{"formula": "orthorhombic Zr₄TaWAu₂", "sg": "Pmma", "case": "2:2 superlattice", "xc": "r²SCAN", "mean interatomic distance between tantalum and its 8 nearest neighbouring atoms [Å]": 2.933}